Calculated properties

- β-Si3N4 in P63/m, C on Si's site, charge -2, atom: N with 1 C at 1.51 Å and 2 Si at 1.71 to 1.72 Å, 1.5 Å from the defect: PBEsol ΔSCF on r²SCAN geometries (remark: such values missed their lab check) N 1s XPS chemical shift vs. the equivalent site in the defect-free crystal -1.32 eV, N 1s core-level binding energy shift relative to the average over N sites in the perfect crystal -1.23 eV
- Si₃N₄ on polar-face Al₀.₂₅Ga₀.₇₅N, N atom (bonded to 2 Si at 1.72 Å and 1 Ga at 1.89 Å; 4.9 Å from the defect's centre; 1.1 Å into the amorphous Si3N4 from the interface at the metal face (0001) of Al0.25Ga0.75N) at interstitial H (charge -1; 4.9 Å into the amorphous Si3N4 from the interface at the metal face (0001) of Al0.25Ga0.75N) in a stack: r²SCAN ΔSCF on HSE06 geometries (remark: atoms' shifts narrowly missed their lab check; one small model of the interface) E_B(N 1s, with defect) − E_B(N 1s, same atom without defect) -0.23 eV
- 2H-AlN, defect pair of substitutional gallium on the aluminum site and interstitial hydrogen, charge +1, atom: N with 1 H at 1.01 Å, 2 Al at 1.89 Å and 1 Ga at 1.95 Å, 1.0 Å from the defect: r²SCAN ΔSCF (remark: such values missed their lab check) N 1s core-level shift relative to the perfect crystal 1.61 eV, N 1s initial-state CLS vs. defect-free bulk 1.44 eV, final-state term of the N 1s CLS (referenced to the defect-free bulk) 0.17 eV
- α-cristobalite SiO2(101) with 4.9 single silanols per nm², N atom (in C4H11N2, which has no bond to the surface; bonded to H and 2 C; donating an H bond to O; N-C 1.32 to 1.46 Å) of reacted N,N'-dimethylacetamidine (turned into C4H11N2 (with H from the slab, with no bond to the surface)), coverage 0.61 per nm²: PBEsol ΔSCF on r²SCAN+rVV10 geometries (remark: not checked against measurements; other products may be lower) core-level N 1s binding-energy shift (relative to N bonded to H and 2 C in gaseous HMe-amd) 0.59 eV
- hydroxyl-covered monoclinic HfO₂(-111) with OH densities of 2.3 nm⁻² (terminal) and 2.3 nm⁻² (bridging), N atom (in C6H18N3Zr; bonded to 2 C and Zr, and to Hf of the surface; one of 2 alike) of the adsorbed product of the step O-H* + Zr(NMe2)4 → O-Zr(NMe2)3* + HNMe2, adsorbed at a surface density of 0.76 × 10¹⁴ per cm²: PBEsol ΔSCF on r²SCAN+rVV10 geometries (remark: not checked against measurements; the product may have lower forms) ΔBE(N 1s) relative to N bound to 2 C and Zr in Zr(NMe2)4(g) 0.16 eV
- rutile SnO2 in P42/mnm, N on O's site next to Ta on Sn's site, charge 0, atom: N with 1 Ta at 1.89 Å and 2 Sn at 2.06 to 2.09 Å, part of the defect: HSE06 ΔSCF on r²SCAN geometries (remark: such values missed their lab check) ΔE_B(N 1s) relative to N_O (q = -1) 0.94 eV
- p(2×1)-O/Mo(110) (0.5 ML, threefold hollow), N atom (bonded to 2 N, and to 2 Mo of the surface) of intact adsorbed benzotriazole, adsorbed at a surface density of 0.89 × 10¹⁴ per cm²: RPBE ΔSCF on r²SCAN+rVV10 geometries (remark: not checked against measurements) core-level N 1s binding-energy shift (relative to N bonded to 2 N in gaseous benzotriazole, after adding the adsorbate-free surface's work function) -1.09 eV
- H/Ru(0001) (1 ML, fcc hollow), N atom (in C11H24HfN3, which has no bond to the surface; bonded to H, 2 C and Hf) of reacted HfCp(NMe2)3 (turned into C11H24HfN3 (with H from the slab, with no bond to the surface)), adsorbed at a surface density of 0.99 × 10¹⁴ per cm²: RPBE ΔSCF on r²SCAN+rVV10 geometries (remark: not checked against measurements; other products may be lower; the hole is probably overscreened in this small cell; a charge-transfer final state, so the main line may lie higher) N 1s core-level shift relative to N bonded to 2 C and Hf in gas-phase HfCp(NMe2)3, with the work function of the adsorbate-free surface added 2.85 eV
- pristine rhodium (111) substrate, N atom (bonded to 2 C and Zr, and to Rh of the surface; one of 3 alike) of intact adsorbed Zr(NMe2)4, adsorbed at a surface density of 1.01 × 10¹⁴ per cm²: RPBE ΔSCF on r²SCAN+rVV10 geometries (remark: not checked against measurements) ΔE_B(N 1s) relative to N bound to 2 C and Zr in TDMAZr vapor, vacuum-referenced by adding the adsorbate-free surface's work function 0.68 eV
- SiO₂ on polar-face GaN, N atom (bonded to 4 Ga at 1.91 to 2.08 Å; 2.3 Å from the defect's centre; 3.3 Å into the GaN from the interface at the N face (000-1) of GaN) at interstitial H (charge -1; 2.0 Å into the GaN from the interface at the N face (000-1) of GaN) in a stack: PBEsol ΔSCF on HSE06 geometries (remark: atoms' shifts narrowly missed their lab check; one small model of the interface) N 1s binding energy shift referenced to the average in the interior of defect-free GaN -0.65 eV, initial-state contribution to the N 1s core-level shift relative to the mean line position inside defect-free GaN -0.56 eV, screening part of ΔBE(N 1s) vs. avg. BE inside defect-free GaN -0.09 eV
- TiN(111), with a full layer of O in the places of the next N, and H on one O in three, N atom (in F2N; bonded to 2 F, and to Ti of the surface) of reacted NF3 (split into F2N (on Ti) and F (on Ti)), coverage 1.08 per nm²: PBEsol ΔSCF on r²SCAN+rVV10 geometries (remark: not checked against measurements; an idealized termination; other products may be lower) N 1s CLS relative to N coordinated to 3 F in an isolated NF₃ molecule, with the pre-adsorption surface work function added -9.84 eV
- clean amorphous InGaZnO₄ surface, N atom (bonded to N, and to Zn of the surface) of intact adsorbed N2O, adsorbed at a surface density of 0.86 × 10¹⁴ per cm²: r²SCAN ΔSCF on r²SCAN+rVV10 geometries (remark: not checked against measurements; one small patch, and a learned potential made the glass; less sure, as electrons probably drifted into a level that the hole pulls down) ΔBE(N 1s) vs. N bonded to N in N₂O(g) -0.31 eV, final-state contribution ΔE_final to the N 1s BE shift from N bonded to a neighboring N in gaseous N₂O -2.09 eV